[PBEsol] K2InGaS4 (space group Pc): electron effective mass m* = 0.34 m_e
[PBEsol] LaYMn4Si4 (lanthanum yttrium manganese silicide) (space group P4/mmm, tetragonal), neutral Mn-on-Si antisite defect (MnSi) (5-fold site), relative to the pure elements, supercell of 30 atoms (remark: doubtful): formation energy = 2.1 eV
[HSE06] BeH2 (beryllium hydride) (space group I-42d, tetragonal), (110) slab, film 8.3 angstroms in thickness: electron affinity = 3.1 eV
[PBEsol] intermetallic Au8InSn2 (100) (space group C2/m, monoclinic), film 7.4 angstroms in thickness: average nearest-neighbor distance = 2.793 Å, film thickness measured between the outermost atomic centers = 6.266 Å, minimum interatomic distance = 2.701 Å
[r2SCAN+SOC] In2GaPAs2 (space group P1), Si substituting for P, 1 in 6 (remark: doubtful: it includes the strain energy of another functional's geometry): energy of substitution = 1.8 eV
[B3PW91] Mg3ZnGe2O8 (space group R-3m), Si substituting for Ge, 1 in 4: calculated largest gap near E_F = 4.870 eV, calculated HOMO-LUMO gap = 4.870 eV
[HSE12] chalcopyrite MgSnAs2 (space group I-42d, tetragonal): calculated VBM–CBM gap = 1.6 eV
[r2SCAN] Pb4SnS5 (lead tin sulfide) (space group C2/m, monoclinic), Cl-on-S substitution (ClS) (next to 5 Pb and 1 Sn), substituted fraction x = 1/15: a-axis lattice constant = 13.97 Å, cell parameter along the b axis = 4.228 Å, unit-cell parameter c = 10.39 Å, average distance from the dopant site to its 6 nearest neighbors = 3.133 Å, change in average atomic volume = 1.471 %
[LDA] ZrBrCl (space group R3m, rhombohedral): electron effective mass m* = 0.65 m_e
[HSE03] MgRuO4 (magnesium ruthenium oxide) (space group P2/c, monoclinic), (001) slab, film 10.1 angstroms in thickness (remark: doubtful: it includes the strain energy of another functional's geometry): surface energy γ = 0.6 J m⁻²
[PBEsol] Mg5Ga2 (pentamagnesium digallide) (space group C2/c, monoclinic): average DOS within approximately ±0.4 eV of the Fermi level = 0.335 states/eV per atom
[PBEsol] intermetallic Ta6VRu (space group I4/mmm, tetragonal), Sn-on-vanadium substitution (Sn_V), substituted fraction x = 1/4: energy of substitution = 1.0 eV